Calculated properties

Within PBE+D3(BJ), orthorhombic O2 Se1 in Pmc2_1 ((001)-plane biaxial strain: +1%) is found to have a longest distance from Se to its first shell of neighbours of 1.841 Å and a strain normal to the (001) plane of -1.067 %.